DFT results

Task: estimate the PBEsol result for ordered Hf0.5Zr0.5O2 [P-4m2] (+1.2% biaxial strain in the (001) plane).
Answer: lattice strain Δd/d0 of the (001) planes -0.471 %

Q: What does PBEsol give for Pb3ZrTi2O9 [P4mm] (+3% biaxial strain in the (001) plane)?
A: The lattice strain Δd/d0 of the (001) planes is -3.974 %.

Task: estimate the PBE result for L10 NiFe [P4/mmm] (-0.5% biaxial strain in the (001) plane).
Answer: lattice strain Δd/d0 of the (001) planes 0.482 %

Q: What does PBE give for FeCo2NiB2 [Cm] (+2% biaxial strain in the (001) plane)?
A: The lattice strain Δd/d0 of the (001) planes is -1.995 %.

Task: estimate the PBE result for GeSi11 [P-4m2] (+1.2% biaxial strain in the (001) plane).
Answer: lattice strain Δd/d0 of the (001) planes -0.889 %

Q: What does PBE+D3(BJ) give for PdPbBi [I4mm] (+1% biaxial strain in the (001) plane)?
A: The lattice strain Δd/d0 of the (001) planes is -0.976 %.

Task: estimate the PBEsol result for Sr2MnFeO6 [P4/mmm] (-0.75% biaxial strain in the (001) plane).
Answer: lattice strain Δd/d0 of the (001) planes 0.536 %

Task: estimate the PBEsol result for ScGa2AlN4 [P-42m] (+1% biaxial strain in the (001) plane).
Answer: lattice strain Δd/d0 of the (001) planes -1.298 %